Calculated properties

GFN1-xTB (tight binding) gives tin silicide (SnSi3) (P-4m2) ((110) in-plane biaxial strain of +2%, no out-of-plane cell relaxation) (remark: without LO-TO splitting) a highest phonon wavenumber at q = 0 (without LO–TO splitting) of 418 cm^-1.
rigid-ion Morse (force field) gives orthorhombic BaTiO3 (uniaxial [001] strain of +1.5%) (remark: doubtful) a strain energy per atom of 2.008 meV/atom and a uniaxial stress σ (positive in tension) of 3.319 GPa.
WC gives the Pt-Mg compound PtMg2 (Fm-3m) a near-Fermi-level density of states (DOS, window half-width ≈ 0.2 eV) of 0.293 states/eV per atom and a Fermi velocity averaged over the Fermi surface of 9.667 10⁵ m/s.
DFT (PBEsol) predicts that Mg2Y (P63/mmc) has a near-Fermi-level density of states (DOS, window half-width ≈ 0.2 eV) of 0.953 states/eV per atom.
r2SCAN meta-GGA predicts that titanium vanadium aluminum carbide (Ti3VAl2C2) (P3m1) ((0001) in-plane biaxial strain of +2%, no out-of-plane cell relaxation) (remark: doubtful: the average over energy may be far from the value at the Fermi level itself, and can even change the other way) has a near-Fermi-level density of states (DOS, window half-width ≈ 0.2 eV) of 0.436 states/eV per atom.
DFT (PBEsol) predicts that Sc2ZrAs2Se2 (Pmmm) (+1.5% biaxial strain in the (010) plane) has a near-Fermi-level density of states (DOS, window half-width ≈ 0.2 eV) of 0.414 states/eV per atom, a strain energy per atom of 6.722 meV/atom and a ⟨σ∥⟩ (tension positive) of 3.230 GPa.
GFN1-xTB (tight binding) predicts that SiGe (Pmma) (uniaxial [001] strain of -0.8%) has a volume per atom of 23.0 A^3/atom.
PET-OMat-S (machine-learned potential) gives MgGeN2 (P3m1) (uniaxial [0001] strain of +1.6%) a volume per atom of 12.5 A^3/atom.